Formula & Space group & System & Functional & Theoretical energy band gap [eV] & measured \\
\hline
TiOsTe & F$\bar{4}$3m & - & HSE06 & 1.3 & - \\
Ti4Ta3VC8 & C2/m & +1.2% uniaxial strain along [001] & LDA & 0.0 & - \\
Ga3TeSeS & - & sheet, +3% biaxial strain in its plane & PBE0@PBE & 2.6 & - \\
Nb$_{3}$ZrO$_{8}$ & Cmmm & +3.6% biaxial strain in the (010) plane & PW91 & 0.0 & - \\
SiS$_{2}$ & - & atomically thin sheet, on the lattice of GeS2 & HSEsol & 2.7 & - \\
Ba2LaRuO6 & P-1 & +2% uniaxial strain along [100], other dimensions held & HSE06@PBE & 2.2 & - \\
Rb2SnO2 & P212121 & -1.5% biaxial strain in the (001) plane, other dimensions held & PBE0@PBE & 3.8 & - \\
Co$_{2}$NiFe & I4/mmm & - & LDA (VWN) & 0.0 & - \\
Ni$_{2}$Cu$_{2}$InGa & P$\bar{6}$m2 & - & revTPSS & 0.0 & - \\
Cs6CuAgO2 & P-6m2 & - & TPSS & 1.6 & - \\
ScInO3 & R32 & +0.5% uniaxial strain along [1-100] & PBEsol & 2.8 & - \\
Ga$_{7}$NSb$_{6}$ & R3m & - & r2SCAN & 0.0 & - \\
ordered In$_{0.5}$Ga$_{0.5}$As & Aem2 & - & PBE0 & 1.5 & In0.5Ga0.5As (alloy): band gap 0.8 eV (polycrystal, 100 K, direct, n = 5e16 to 2.5e18 cm-3, photoconductivity) \\
CuGaOSe & P3m1 & on the lattice of CuGaOTe & PBE & 0.0 & - \\
In2AlGaO6 & R3 & - & HSE06@PBE & 3.8 & - \\
ordered AlP$_{0.25}$As$_{0.75}$ & Amm2 & +3.6% shear strain between [001] and [010] & HSE06@PBE & 1.8 & - \\